Crystal & Case & Theory & Remark & Solute segregation energy, referenced to a substitutional site in bulk NiAl (negative values favour segregation) [eV] \\
\hline
Σ3 (112)[1-10] symmetric tilt CSL boundary in CsCl-type NiAl with Al substituted by Ti & solute swapped for an Al atom 3.6 Å from the plane of the boundary, one per 0.80 nm² of boundary area & r2SCAN & not checked against measurements & -0.01 \\